{"compound": "hexagonal CdS(11-20) on a tetragonal AlInAs2(100) [zincblende (110)] substrate", "method": "r2SCAN+rVV10", "ideal work of separation [J/m2]": 0.85, "shortest distance across the interface [Å]": 2.22, "dipole potential step across the interface [eV]": -0.14}
{"compound": "cubic ThSe(100) on an orthorhombic FeAl6(100) substrate", "method": "r2SCAN+rVV10", "ideal work of separation [J/m2]": 1.52, "shortest distance across the interface [Å]": 2.63, "contact potential difference [eV]": -1.36}
{"compound": "orthorhombic BaTiO3(010) on a tetragonal SnO2(100) substrate", "method": "r2SCAN+rVV10", "ideal work of separation [J/m2]": 1.50, "shortest distance across the interface [Å]": 2.01, "dipole potential step across the interface [eV]": -1.80}
{"compound": "tetragonal CuAlS2(101) on an orthorhombic LaScO3(001) substrate", "method": "r2SCAN+rVV10", "ideal work of separation [J/m2]": 1.56, "shortest distance across the interface [Å]": 1.76, "dipole potential step across the interface [eV]": 2.52}
{"compound": "I4/mcm CuAl2(110) on R3m InGaZnO4(11-20)", "method": "r2SCAN+rVV10", "remark": "this method failed a lab check: work of separation", "ideal work of separation [J/m2]": 1.96}
{"compound": "tetragonal SmSF(001) on a tetragonal InGaAs2(001) [zincblende (100)] substrate", "method": "r2SCAN+rVV10", "ideal work of separation [J/m2]": 0.32, "shortest distance across the interface [Å]": 2.94, "dipole potential step across the interface [eV]": 0.61}
{"compound": "stack of two MgAl2Te4 monolayers", "method": "r2SCAN+rVV10", "remark": "this method failed a lab check: work of separation", "W_sep [J/m2]": 0.227}
{"compound": "bilayer WSSe", "method": "r2SCAN+rVV10", "remark": "this method failed a lab check: work of separation", "W_sep [J/m2]": 0.356}